Within r2SCAN, with independent particles, Ru7Pa4As6 (space group Im-3m) is found to have a film's extinction coefficient k at 365 nm of 3.07 and a film's refractive index n at 365 nm of 3.15.
Within r2SCAN, with independent particles, Sc2SiS (space group R-3m) is found to have a film's extinction coefficient k at 365 nm of 1.84 and a film's refractive index n at 365 nm of 2.29.
Within r2SCAN, with independent particles, Os3Sc3Ge2B (space group P-6) is found to have a film's extinction coefficient k at 365 nm of 2.85 and a film's refractive index n at 365 nm of 3.78.
W3TaC4 (space group P-6m2) was studied in r2SCAN, with independent particles, where its film's extinction coefficient k at 365 nm equals 2.17 and its film's refractive index n at 365 nm equals 4.12.
Ti3Sc2O9 (space group C2/c) was studied in r2SCAN with the gap of HSE06, with independent particles, where its film's extinction coefficient k at 365 nm equals 0.00 and its film's refractive index n at 365 nm equals 2.48.
Within r2SCAN, with independent particles, Bi3Al2In2As (space group Cmm2) is found to have a film's extinction coefficient k at 365 nm of 2.58 and a film's refractive index n at 365 nm of 3.94.
Within r2SCAN+U with the gap of HSE06, with independent particles, Cu2CdO4 (space group P2/c) is found to have a film's extinction coefficient k at 365 nm of 1.09 and a film's refractive index n at 365 nm of 3.00.
IrCa2O4 (space group P-62m) was studied in r2SCAN, with independent particles, where its film's extinction coefficient k at 365 nm equals 0.38 and its film's refractive index n at 365 nm equals 2.36.
CuLiO2 (space group P2_1/c) was studied in r2SCAN+U with the gap of HSE06, with independent particles, where its film's extinction coefficient k at 365 nm equals 1.80 and its film's refractive index n at 365 nm equals 3.99.
Within r2SCAN, with independent particles, SnRu4Sc3 (space group Im-3m) is found to have a film's extinction coefficient k at 365 nm of 2.48 and a film's refractive index n at 365 nm of 3.92.
β-MnO2 (space group P4_2/mnm) was studied in r2SCAN+U with the gap of HSE06, with independent particles, where its film's extinction coefficient k at 365 nm equals 0.50 and its film's refractive index n at 365 nm equals 3.60.
Within r2SCAN+rVV10 with the gap of HSE06, with independent particles, YScSnSe4 (space group R3m) is found to have a film's extinction coefficient k at 365 nm of 2.11 and a film's refractive index n at 365 nm of 4.18.
BiAg2Li4Sb (space group P-4m2) was studied in r2SCAN+rVV10, with independent particles, where its film's extinction coefficient k at 365 nm equals 3.07 and its film's refractive index n at 365 nm equals 4.01.
ordered Sr0.25Ca0.75Sb (space group P-62m) was studied in r2SCAN, with independent particles, where its film's extinction coefficient k at 365 nm equals 1.53 and its film's refractive index n at 365 nm equals 2.93.
Sc2Pt2GeTe (space group I-42d) was studied in r2SCAN with the gap of HSE06, with independent particles, where its film's extinction coefficient k at 365 nm equals 2.45 and its film's refractive index n at 365 nm equals 3.37.
Within r2SCAN+rVV10, with independent particles, MnW3 (space group Fm-3m) is found to have a film's extinction coefficient k at 365 nm of 3.00 and a film's refractive index n at 365 nm of 3.19.